compound	space group	functional	lowest ω_opt(Γ) (< 0 if imaginary) [1/cm]
Mg2CdHg4Se7	R3m, rhombohedral	DFT (r2SCAN)	14.87
AgInSn2	P4/mmm, tetragonal	hybrid DFT (HSE06)	32.12